compound  space group  case  method  remark  CBM depth below vacuum [eV]  lab value
B1 silver(I) chloride  -  (001) facet, 5.4 Å thick layer  r2SCAN  -  4.04  AgCl (Fm-3m): electron affinity 3 eV
diamond cubic elemental silicon  Fd3̄m, #227  (110) facet, hydrogen-terminated film, 5.8 Å thick  PBE  -  3.38  -
TiSTe  -  sheet  PBEsol  doubtful  5.08  -
PbZnSSe  P3m1, #156  (112̄0) facet, 5.9 Å thick layer  LDA  doubtful: the cells may differ in a second way, such as a distortion that only some of them made, so their differences needn't come from the stated change  3.88  -
ordered GaP₀.₈As₀.₂  R3m, #160  (112̄0) facet, 7.8 Å thick layer  HSE06  -  3.91  -
WSSe  P-3m1  sheet, 2 layers  r²SCAN+D3(BJ)  -  3.43  -
PtPdSe₄  P2₁/c, #14  (001) facet, 8.9 Å thick layer  PBEsol  -  4.50  -
indium(III) antimonide-I  -  (110) facet, 13.8 Å thick layer  WC  -  3.85  electron affinity 4.59 eV (single crystal, (110) face, photoelectric threshold minus gap)
chalcopyrite ZnGeP2  I-42d  (110) surface, 5.8 Å film  HSE06@PBE  -  4.97  ZnGeP2 (I-42d): electron affinity 3.5 eV
Sn3Te2  P21/m  (010) surface, 6.0 Å film  PBE  -  4.08  -
InGa₂Al₂As₅  R3m, #160  (112̄0) facet, 8.1 Å thick layer  revPBE  -  3.78  -
GaAlNP  R3m  (11-20) surface, 10.3 Å film  r2SCAN  -  4.20  -
In2SeS  P-3m1  sheet, 2 layers  PBE+D3(BJ)  -  4.54  -
titania-II  Pbcn, #60  (100) facet, 4.6 Å thick layer  HSE03  -  4.48  TiO2 (rutile, P42/mnm): electron affinity 4 eV (single crystal, derived from Au barrier height, assuming effective mass 9 m0, Au Schottky barrier)
ordered PbSe₀.₆Te₀.₄  C2/m, #12  (100) facet, 6.4 Å thick layer  PBEsol  -  3.91  -
chalcopyrite GaP₀.₅As₀.₅  -  (110) facet, 13.7 Å thick layer  PBEsol  -  4.35  -
vacancy-ordered double perovskite cesium hexachlorostannate(IV)  Fm3̄m, #225  (110) facet, 14.6 Å thick layer  r2SCAN  -  4.29  -
cubic Ag2O  Pn-3m  (111) surface, 8.2 Å film  WC  -  4.52  -
Hf2ZrS2Se4  Cm  sheet, 1 layer  LDA  -  5.38  -
NbCoPb  F4̄3m, #216  (110) facet, 10.6 Å thick layer  LDA  -  4.52  -
Ga₂NP  P3m1, #156  (112̄0) facet, 5.3 Å thick layer  PBEsol  -  4.40  -
rock-salt MgS  Fm-3m  (001) surface, 12.9 Å film  AM05  -  2.69  -
karrooite (magnesium dititanate)  -  (001) facet, 15.0 Å thick layer  WC  -  3.72  -
GeSb₂SeTe₃  R3m, #160  2D form, N = 2 layers  HSE06  doubtful  5.21  -
ordered PbTe₀.₂₅Se₀.₇₅  -  2D form  PBEsol  doubtful  3.49  -
YSc₂InN₄  I4/mmm, #139  (100) facet, 4.6 Å thick layer  PBEsol  -  2.34  -
Li₂Bi₂Se₃S  Imm2, #44  (100) facet, 14.0 Å thick layer  PBE  -  4.02  -
ordered Na₂S₀.₅Se₀.₅  P4/mmm, #123  (101) facet, 3.8 Å thick layer  LAK  -  1.59  -
wurtzite AlN  P63mc  (10-10) surface, 10.8 Å film  LDA  -  3.14  AlN (P63mc): electron affinity 1.9 eV
ordered Mg₀.₅Cd₀.₅Te  I4̄2d, #122  (110) facet, 6.9 Å thick layer  LDA  -  3.79  -
Ge₄H  -  2D form, Cl substitution at the outermost H sites  BLYP  -  5.41  -
rock-salt CsCl  Fm-3m  (110) surface, 14.6 Å film  HSE06  -  1.02  -